Computed values

amorphous In-Ga-Zn oxide (In:Ga:Zn = 2:1:1), Zn atom (bonded to 3 O; 3.81 Å from the defect) at an O vacancy (charge 0; the missing O was bonded to 3 In and 1 Zn; nearest metals Zn at 1.7 Å, In at 1.8 Å, In at 2.2 Å, In at 2.6 Å and Zn at 3.5 Å)
functional: DFT (r2SCAN)
remark: not checked against measurements; a learned potential made the glass; with the core hole its sign may differ
initial-state contribution to the Zn 1s binding energy shift from the average over Zn atoms in the defect-free film: 0.48 eV
change in the atom's initial-state Zn 1s binding energy on introducing the defect: 0.06 eV

Σ51 (117)[1-10] symmetric tilt grain boundary in rock-salt HfN
functional: DFT (r2SCAN)
minimum Hf-Hf internuclear distance: 3.04 angstrom
smallest distance between an hafnium atom and any nitrogen atom: 2.05 angstrom
minimum N-N internuclear distance: 2.98 angstrom

wz-AlN, (0001) film at +2% biaxial strain
functional: r²SCAN+rVV10
mass density ρ: 3.191 g/cm³
effective polar phonon frequency (⊥ c): 646 1/cm
effective polar phonon frequency parallel to c: 599 1/cm

Cl_Se in free-standing monolayer Janus 2H-WSSe
functional: rev-vdW-DF2
remark: a further charge may be stable
favored charge state with the Fermi energy at the gap centre: 1 e

α-Al2O3 (0001) (hydroxylated, bridging OH: 15.3 nm⁻²), O atom (in a molecule with no bond to the surface; bonded to C; accepting 2 H bonds from O) of intact adsorbed acetic acid, coverage 0.73 per nm²
functional: HSE06 ΔSCF on r²SCAN+rVV10 geometries
remark: not checked against measurements
O 1s core-level shift with respect to C-bound O in gaseous AcOH: -1.59 eV

single Ta vacancy on Si-terminated Ta2Si(211) (CuAl2 type), ideal cut
functional: DFT (r2SCAN)
remark: this method missed its lab check on pure metals' adatoms; may include the magnetism of the slab's underside; uses lower magnetic states in which it wasn't relaxed; another, rearranged cut of this plane is lower; this ideal face wouldn't be stable in equilibrium
migration barrier along [-111]: 1.80 eV
migration energy barrier transverse to [-111]: 3.26 eV

amorphous SiCN:H dielectric whose H atomic fraction is 39% (represented by Si36N22C28H54), reaction Si-CH3 + NH3 → Si-NH2 + CH4 of one molecule with one Si-CH3 bond, at one 1.87 Å bond picked as typical, with the attacked Si bonded to 2 N and 2 C, and the leaving C to 3 H and 1 Si at angles of 107°, 111° and 115° to the bond
functional: rev-vdW-DF2 on r²SCAN+rVV10 geometries
remark: barely checked against measurements; the glass is a bond-switching model; probably about 0.2 eV too low, to judge by coupled cluster on molecules
ΔE‡ (relative to the separated gas molecule and glass): 2.24 eV

CH3NH on Ru(0001)
functional: rev-vdW-DF2
remark: this method missed its lab check
formation energy relative to CH4(g), NH3(g) and H2(g): 0.09 eV

the reaction SiBr2Cl2* → SiBrCl2* + Br* on Si-terminated TaSi2(10-12)
functional: harmonic transition-state theory on optB88-vdW//rev-vdW-DF2
remark: the same calculation in rev-vdW-DF2 missed its lab check on barriers
log10 k_fwd (s⁻¹) at 200 °C: 8.3
log10 k_fwd (s⁻¹) at 300 °C: 9.1
log10 k_fwd (s⁻¹) at 400 °C: 9.6
log10 of the site-normalized backward rate constant in s⁻¹ at unit coverages, 300 °C: -1.5
log10 of the reactive sticking coefficient at 300 °C: -3.1

the aqueous oxidation of the Si-H bond of SiH(GeH3)2-H (a cluster model of SiGe) by peracetic acid, 3 further explicit waters, etchant at 1 mol/L, one-step oxidation
functional: ωB97M-V/C-PCM//B3LYP-D4
remark: this method missed its lab check; probably too high, as this functional overestimates saddles with a long O-O bond
transition-state free energy at 25 °C referenced to infinitely separated reactants (Si–O and H–O bonds formed, Si–H and O–O bonds broken, 2 H transferred): 158.4 kJ mol⁻¹

gaseous AuF
functional: PBE0-D3(BJ)
permanent dipole moment: 4.17 D
ε_HOMO: -8.32 eV
calculated E_LUMO − E_HOMO: 4.35 eV
E_ZPE: 3.3 kJ mol⁻¹
standard-state entropy at 298 K: 242 J/(mol K)
strongest infrared absorption peak, harmonic wavenumber: 549 1/cm

SiHF2* dissociation to SiF2* + H* at the (321) surface of molybdenum
functional: harmonic transition-state theory on optB88-vdW//rev-vdW-DF2
remark: the same calculation in rev-vdW-DF2 missed its lab check on barriers
log10 k_fwd (s⁻¹) at 200 °C: 12.0
log10 k_fwd (s⁻¹) at 300 °C: 12.3
log10 k_fwd (s⁻¹) at 400 °C: 12.5
log10 of the site-normalized backward rate constant in s⁻¹ at unit coverages, 300 °C: 9.3

dehydrated a-SiO2 surface carrying free OH groups (1.4 per nm²) alongside strained, exposed Si atoms, C atom (bonded to H, 2 C and Ru; one of 5 alike) of intact adsorbed (2,4-dimethylpentadienyl)(ethylcyclopentadienyl)ruthenium, coverage 0.69 per nm²
functional: r²SCAN on r²SCAN+rVV10 geometries
remark: one small patch, and a learned potential made the glass; the surface is metastable, as it has a lower form
Bader effective charge of carbon in the ground state: -0.13 e
net Bader charge of the core-ionized carbon atom, core-hole charge included: -1.23 e
Bader electrons gained by the adsorbate upon core-hole creation (overestimates the charge transfer): 0.09
CLS_max − CLS_min for C 1s over like atoms (initial state): 0.31 eV

bare (110) face of NiAl, C atom (bonded to 3 H and C; one of 4 alike) of intact adsorbed Si(OEt)4, coverage 1.08 per nm²
functional: r²SCAN on r²SCAN+rVV10 geometries
remark: partly dissociated, with a bond stretched by over 18%; the hole is probably overscreened in this small cell
net Bader charge of the core-ionized carbon atom, core-hole charge included: -1.12 e
Bader electrons gained by the adsorbate upon core-hole creation (overestimates the charge transfer): 0.46

organosilicate glass (SiCOH) with two methyl groups to three Si (modelled as Si27C18O45H54), reaction Si-O + HBr → Si-Br + H-O of one molecule with one Si-O bond, at one 1.65 Å bond picked for a low transition state, with the attacked Si bonded to 3 O and 1 C, and the leaving O to 2 Si at an angle of 127° to the bond
functional: r²SCAN on r²SCAN+rVV10 geometries
remark: the same calculation in r2SCAN+rVV10 missed its lab check on reaction energies; the glass is a bond-switching model
reaction energy ΔE referenced to the isolated molecule and the bare glass, negative if favorable: 0.35 eV

hydroxylated m-ZrO2(-111) slab with 4.5 bridge-bonded OH per nm² of surface, C atom (in C4H13N2OZr; bonded to 3 H and N; one of 4 alike) of the adsorbed product of the step O-Zr(NMe2)3* + H2O → O-Zr(NMe2)2(OH)* + HNMe2 (earlier: Zr(NMe2)4 binds at O-H and loses NMe2 as HNMe2), coverage 0.75 per nm²
functional: r²SCAN+rVV10
remark: the product may have lower forms
shortest C-H bond distance: 1.09 angstrom
d_max(C–H): 1.10 angstrom
C–N bond length: 1.46 angstrom
height along the surface normal, measured from the adsorbate-free slab's topmost heavy atom: 1.7 angstrom

gaseous RuF6, name: ruthenium hexafluoride
functional: PBE0-D3(BJ)//ωB97X-D3(BJ)
remark: not checked against measurements; the double hybrid and the other functionals disagree
first vertical ionization energy: 13.35 eV

HZO (HfZrO4) (space group #2), gold-for-hafnium substitution, an ordered alloy, with the pure elements as reservoirs
functional: hybrid DFT (HSE06)
remark: a hybrid suits this metal reservoir poorly; not checked against measurements
formation energy with the Fermi level at midgap: 11.84 eV
preferred defect charge q with the electron chemical potential at mid-gap: -1 e
formation energy at the VBM for charge state +1: 11.81 eV
formation energy at the VBM for charge state -1: 14.56 eV
formation energy at the VBM for charge state -2: 17.90 eV
formation energy at the VBM for charge state -3: 21.39 eV

isolated Ga atom on a suspended pristine 1T-HfSe2 monolayer, where it lands
functional: r²SCAN+rVV10
remark: this method missed its lab check
normal distance to the central plane of the 2D layer: 3.30 angstrom

the gas-phase dissociative electron attachment e⁻ + RuO(OH) → Ru(OH) + O⁻
functional: r²SCAN-D4//ωB97X-D3(BJ)
remark: not checked against measurements; a ground state's spin is unsure
reaction threshold energy from thermochemistry at 0 K: 3.95 eV

adsorbed SiBr2I on the silicon-terminated (210) surface of TiSi (indexed with b < c < a)
functional: r²SCAN+rVV10//rev-vdW-DF2
remark: the same calculation in rev-vdW-DF2 missed its lab check; some starts fell apart, so it may be short-lived
formation energy with HBr(g), SiH4(g), HI(g) and H2(g) as reference species: -4.27 eV

zinc-blende SiGe, niobium-for-silicon substitution, an ordered alloy, net spin 0 μB at charge +1 and 1 μB at charge 0
functional: DFT (r2SCAN)
remark: one vibration describes it poorly; one charge would lose its carrier to a band; such barriers missed their lab check, and real ones can be far lower
classical barrier to hole trapping by the defect in charge state 0, from configuration-coordinate curves: 0.30 eV

a-HfO2 (6.7 OH/nm²), surface Hf atom (bonded to 6 O and H; 3.3 Å below the adsorbate-free surface's top heavy atom) beside intact adsorbed SiH3(NiPr2), coverage 0.84 per nm²
functional: r²SCAN on r²SCAN+rVV10 geometries
remark: one small patch, and a learned potential made the glass
Bader effective charge of hafnium in the ground state: 2.59 e
net Bader charge of the core-ionized hafnium atom, core-hole charge included: 2.72 e

the gas-phase dissociative electron attachment e⁻ + SiH2(NHtBu) → SiH2⁻ + NHtBu
functional: CCSD(T)//ωB97X-D3(BJ)
remark: not checked against measurements
reaction threshold energy from thermochemistry at 0 K: 2.14 eV